Calculated properties

Crystal, Symmetry, Functional, Result
Ca2N2Br, C2/c, r2SCAN, intraband plasma frequency 2.49 eV; √⟨v_F²⟩ 4.17 ×10⁵ m/s; ρ0 × λ 39.6 ×10⁻¹⁶ Ω m²; smallest intraband plasma frequency 0.44 eV; plasma frequency along the direction where it is highest 3.96 eV; product of resistivity and electron mean free path along the most favourable axis 16.4 ×10⁻¹⁶ Ω m²
Y2Pd3In5, Cmc21, r2SCAN, intraband plasma frequency 3.41 eV; √⟨v_F²⟩ 4.68 ×10⁵ m/s; ρ0 × λ 21.3 ×10⁻¹⁶ Ω m²; smallest intraband plasma frequency 1.91 eV; plasma frequency along the direction where it is highest 4.84 eV; product of resistivity and electron mean free path along the most favourable axis 11.3 ×10⁻¹⁶ Ω m²
monoclinic MgCu2Au6, "C2/m, no. 12", r2SCAN, intraband plasma frequency 7.00 eV; √⟨v_F²⟩ 10.7 ×10⁵ m/s; ρ0 × λ 11.2 ×10⁻¹⁶ Ω m²; smallest intraband plasma frequency 6.13 eV; plasma frequency along the direction where it is highest 7.40 eV; product of resistivity and electron mean free path along the most favourable axis 10.3 ×10⁻¹⁶ Ω m²
rhombohedral Sm2Fe17H3, "R-3m, no. 166", r2SCAN, intraband plasma frequency 2.90 eV; √⟨v_F²⟩ 2.80 ×10⁵ m/s; ρ0 × λ 20.9 ×10⁻¹⁶ Ω m²; smallest intraband plasma frequency 2.74 eV; plasma frequency along the direction where it is highest 3.20 eV; product of resistivity and electron mean free path along the most favourable axis 16.5 ×10⁻¹⁶ Ω m²
Ca2CePaP4, P2/m, r2SCAN, intraband plasma frequency 0.82 eV; √⟨v_F²⟩ 1.30 ×10⁵ m/s; ρ0 × λ 136 ×10⁻¹⁶ Ω m²; smallest intraband plasma frequency 0.71 eV; plasma frequency along the direction where it is highest 0.90 eV; product of resistivity and electron mean free path along the most favourable axis 111 ×10⁻¹⁶ Ω m²
orthorhombic Ni14RhGe, "Amm2, no. 38", r2SCAN, intraband plasma frequency 3.97 eV; √⟨v_F²⟩ 2.48 ×10⁵ m/s; ρ0 × λ 10.1 ×10⁻¹⁶ Ω m²; smallest intraband plasma frequency 3.76 eV; plasma frequency along the direction where it is highest 4.27 eV; product of resistivity and electron mean free path along the most favourable axis 9.09 ×10⁻¹⁶ Ω m²
Al3TiN4, Pm-3m, r2SCAN, intraband plasma frequency 4.57 eV; √⟨v_F²⟩ 6.46 ×10⁵ m/s; ρ0 × λ 15.2 ×10⁻¹⁶ Ω m²; degree of spin polarization of the current 8 %
La4SiSbN, Cmcm, r²SCAN+rVV10, intraband plasma frequency 2.20 eV; √⟨v_F²⟩ 3.17 ×10⁵ m/s; ρ0 × λ 34.7 ×10⁻¹⁶ Ω m²; smallest intraband plasma frequency 1.63 eV; plasma frequency along the direction where it is highest 2.51 eV; product of resistivity and electron mean free path along the most favourable axis 28.1 ×10⁻¹⁶ Ω m²
tetragonal V4FePt5, "P4/mmm, no. 123", r2SCAN, intraband plasma frequency 4.76 eV; √⟨v_F²⟩ 4.60 ×10⁵ m/s; ρ0 × λ 10.4 ×10⁻¹⁶ Ω m²; smallest intraband plasma frequency 2.57 eV; plasma frequency along the direction where it is highest 5.54 eV; product of resistivity and electron mean free path along the most favourable axis 7.74 ×10⁻¹⁶ Ω m²
La3Ga, P21/m, r2SCAN, intraband plasma frequency 3.09 eV; √⟨v_F²⟩ 3.51 ×10⁵ m/s; ρ0 × λ 19.6 ×10⁻¹⁶ Ω m²; smallest intraband plasma frequency 2.53 eV; plasma frequency along the direction where it is highest 3.42 eV; product of resistivity and electron mean free path along the most favourable axis 16.1 ×10⁻¹⁶ Ω m²
V3Rh3Pt2, Pmmm, r2SCAN, intraband plasma frequency 3.43 eV; √⟨v_F²⟩ 2.83 ×10⁵ m/s; ρ0 × λ 13.3 ×10⁻¹⁶ Ω m²; smallest intraband plasma frequency 2.72 eV; plasma frequency along the direction where it is highest 3.79 eV; product of resistivity and electron mean free path along the most favourable axis 11.5 ×10⁻¹⁶ Ω m²
hexagonal Zr6IrGa2, "P-62m, no. 189", r2SCAN, intraband plasma frequency 3.80 eV; √⟨v_F²⟩ 3.13 ×10⁵ m/s; ρ0 × λ 11.9 ×10⁻¹⁶ Ω m²; smallest intraband plasma frequency 2.59 eV; plasma frequency along the direction where it is highest 5.46 eV; product of resistivity and electron mean free path along the most favourable axis 6.70 ×10⁻¹⁶ Ω m²